{"compound": "oxygen vacancy in amorphous indium–gallium oxide (In:Ga atomic ratio 2:1)", "system": "S4 (180-atom structural model)", "method": "HSE06 (relaxed in HSE06) + transition-state theory with r2SCAN prefactors", "remark": "a learned potential made the glass; not checked against measurements", "log10 D_0 (cm²/s), q = +2, 100–400 °C": -1.1}
{"compound": "TS of the protolysis Rh(CH3O)F5(g) + CH3OH(g) → Rh(CH3O)2F4(g) + HF(g)", "system": "doublet PES", "method": "ωB97X-D3(BJ)", "Rh-F distance (breaking bond) [Å]": 2.10, "Mayer bond order for the Rh-F bond being cleaved": 0.50, "H-O distance (breaking bond) [Å]": 1.26, "Mayer bond order for the H-O bond being cleaved": 0.38, "d(Rh–O) of the forming bond [Å]": 1.95, "forming-bond Rh-O Mayer BO": 0.78}
{"compound": "tin-doped Hf0.5Zr0.5O2 in the polar Pca2_1 phase, Sn on 6.25% of cation sites", "system": "lattice-matched to the polar phase's (001) plane under 0% biaxial strain, own minimum-energy orientation, cation disorder from a single Hf15Zr15Sn2O64 SQS", "method": "r2SCAN meta-GGA", "remark": "not checked against measurements", "shortest pseudocubic lattice parameter [Å]": 5.047, "b_pc (a_pc ≤ b_pc ≤ c_pc) [Å]": 5.081, "length of the longest pseudocubic cell edge [Å]": 5.275}
{"compound": "hydroxylated monoclinic HfO2 (001) facet with 7.6 μ-OH groups per nm²", "system": "surface Hf atom (bonded to 6 O, and to O of the adsorbate; 1.0 Å below the adsorbate-free surface's top heavy atom) beside the adsorbed product of the step O-H* + O-MoO2Cl* → (O)2MoO2* + HCl (earlier: MoO2Cl2 binds at O-H and loses Cl as HCl), at a coverage of 0.95/nm²", "method": "r2SCAN on r2SCAN+rVV10 geometries", "remark": "the product may have lower forms", "ground-state Bader charge of Hf [e]": 2.64, "QTAIM charge of Hf in the presence of the core hole, including the hole's charge [e]": 2.79}
{"compound": "RuOF4* → RuF4* + O* on Ru(0001) already carrying 15.7 × 10¹⁴ Zn adatoms/cm²", "system": "slab cell with a surface area of 1.02 nm²", "method": "harmonic transition-state theory on r2SCAN+rVV10//rev-vdW-DF2", "remark": "the same calculation in rev-vdW-DF2 missed its lab check on clean surfaces' barriers; an adsorbed state may be short-lived; the barrier may be far too high, as the path may not begin at the reactant's lowest pose; may be too fast, as any rise to the separated fragments isn't counted", "base-10 logarithm of the forward reaction rate constant in s⁻¹ at 200 °C": 8.5, "base-10 logarithm of the forward reaction rate constant in s⁻¹ at 300 °C": 9.0, "base-10 logarithm of the forward reaction rate constant in s⁻¹ at 400 °C": 9.4}
{"compound": "C", "space_group": "Fd-3m", "system": "interstitial N, charge -1, C2v symmetry, local vibrational mode: the 2nd highest of 2", "method": "r2SCAN meta-GGA", "change in harmonic vibrational frequency on ¹⁵N labelling of the ¹⁴N atom of the defect [1/cm]": -26.8}
{"compound": "aqueous oxidation of the Si-As bond of SiH2(OH)-AsH2 (a cluster model of arsenic-doped silicon) by H2O2 with F⁻", "system": "stepwise oxidation mechanism, with 3 additional explicit waters, etchant as a preformed complex at 1 M", "method": "ωB97M-V/C-PCM//B3LYP-D4", "remark": "this method missed its lab check", "Gibbs free energy change from the separated reactants to the product complex at 25 °C [kJ/mol]": -368.0}
{"compound": "pristine (101) facet of anatase TiO2", "system": "N atom (bonded to 3 F, and to Ti of the surface) of intact adsorbed NF3, at a coverage of 0.86/nm²", "method": "PBEsol ΔSCF on r2SCAN+rVV10 geometries", "remark": "not checked against measurements; at best metastable, as a reacted form is lower; less sure, as electrons probably drifted into a level that the hole pulls down", "N 1s binding energy shift relative to N bonded to 3 F in gas-phase NF3 [eV]": -1.10}
{"compound": "CH3C(CH2)CH3(ads) → CH3C(CH)CH3(ads) + H(ads) on RuAl(110) with mixed Al/Ru termination", "method": "r2SCAN+rVV10//rev-vdW-DF2", "remark": "not checked against measurements; the slab's lower magnetic state isn't used", "ΔE_rxn (species adsorbed separately) [eV]": -0.24}
{"compound": "elemental silicon", "system": "Co at an interstitial site next to a substitutional Zn dopant (Co_i–Zn_Si), charge -1, spin 1, about C3v symmetry, nucleus: Si with 4 Si at 2.36 to 2.39 Å and 1 Co at 2.78 Å, 2.78 Å from the atom with the most spin, mean of 3 alike", "method": "HSE06 hybrid DFT", "remark": "the isotropic part lacks core polarization", "isotropic HFCC of ²⁹Si [MHz]": -11.9, "axial spin-dipolar term b of the ²⁹Si A-tensor (A∥ = a_iso + 2b) [MHz]": -0.60}
{"compound": "β-Ga2O3", "space_group": "C2/m", "system": "Be on Ga's site next to S on O's site, charge +1, on the Ga site with 4 O at 1.84 to 1.87 Å and the O site with 3 Ga at 1.84 to 1.94 Å, atom: O with 1 S at 1.71 Å and 2 Ga at 1.93 to 2.12 Å, 1.7 Å from the defect", "method": "PBEsol ΔSCF on r2SCAN geometries", "remark": "such values missed their lab check", "O 1s XPS chemical shift vs. the equivalent site in the defect-free crystal [eV]": 1.88, "O 1s binding energy minus its site-averaged value in the defect-free lattice [eV]": 1.66}
{"compound": "the gas-phase protolysis MoOCl3 + N2H4 → MoO(NH2NH)Cl2 + HCl", "method": "transition-state theory with Eckart tunneling on CCSD(T)//ωB97X-D3(BJ)", "remark": "the same calculation in ωB97M-V missed its lab check on rates; overstated, as the saddle lies below the reactants; its basis overbinds saddles with such heavy atoms, so the barrier is probably too low", "log10(k_∞/cm³ molecule⁻¹ s⁻¹) at 100 °C": -12.2, "log10(k_∞/cm³ molecule⁻¹ s⁻¹) at 200 °C": -12.9, "log10(k_∞/cm³ molecule⁻¹ s⁻¹) at 300 °C": -13.3, "log10(k_∞/cm³ molecule⁻¹ s⁻¹) at 400 °C": -13.6}
{"compound": "wurtzite Al0.67Sc0.33N with Ca on 2.08% of the cation sites and Ti on 2.08% of the cation sites", "system": "stress-free, one quasi-random Al30Sc16TiCaN48 cell, uniform polarization reversal through the layered hexagonal structure", "method": "DFT-LDA", "remark": "the same calculation in r2SCAN+rVV10 missed its lab check; real films switch at far lower fields", "theoretical intrinsic coercivity from the steepest slope of the polarization-reversal path, forward [MV/cm]": 7.3, "theoretical intrinsic coercivity from the steepest slope of the polarization-reversal path, backward [MV/cm]": 6.8}
{"compound": "AlN(0001) with every outermost Al singly capped (NH2:NH3 = 3:1), after adsorptive uptake of 4.0 HCl nm⁻²", "system": "1.00 nm² slab cell", "method": "r2SCAN+rVV10", "remark": "from a provisional projection; the polar slab has an unscreened field", "ICOHP(H-N), mean for added H bonded to 1 N [eV]": -8.51, "ICOBI bond index of the H–N bonds, averaged over added H with N coordination number 1": 0.80}
{"compound": "amorphous phase of In-Ga-Zn-O with 2:1:1 cation stoichiometry", "system": "nearest metal to an H on metal at an O vacancy holding one H (charge -1; with two electrons trapped on metals)", "method": "LAK ΔSCF on r2SCAN geometries", "remark": "not checked against measurements; a learned potential made the glass; without the cell's charged background, about 0.2 eV higher per unit of positive charge; most sites may ionize in a larger cell; some sites include a lasting rearrangement of the glass; most sites are probably less stable than at charge +1", "In 3d ⟨ΔE_b⟩ over 10 In sites (zero at the mean In binding energy of the film without defects) [eV]": -0.13, "lowest shift in In 3d core-electron binding energy (ΔCEBE) among 10 indium sites, measured from the indium mean in the defect-free film [eV]": -0.58, "In 3d core-level binding energy shift relative to the In average in the defect-free film (maximum over 10 sites where the atom is In) [eV]": 0.15, "average In 3d BE shift for the 6 sites with 4 O and 1 H nearest neighbors (vs. the In mean in the defect-free film) [eV]": -0.03, "average In 3d BE shift for the 4 sites with 5 O and 1 H nearest neighbors (vs. the In mean in the defect-free film) [eV]": -0.29, "Zn 2p ⟨ΔE_b⟩ over 13 Zn sites (zero at the mean Zn binding energy of the film without defects) [eV]": -0.01}
{"compound": "an O vacancy near the interface of HfO2/SiO2 on Si(110)", "system": "0.5 Å into the amorphous SiO2 from interface 1, the upper (110) face of Si against SiO2, total charge 0, reaction: Si-Si + H2O → Si-OH + H-Si", "method": "RPBE", "remark": "one path at one site in one model; not checked against measurements", "reaction energy, ΔE [eV]": -0.42}